According to r2SCAN+rVV10, epitaxial SrZrO₃/Ge(100), with 4 added O atoms (remark: not checked against measurements) has a high-frequency relative permittivity ε∞ of the film normal to the interface of 4.37.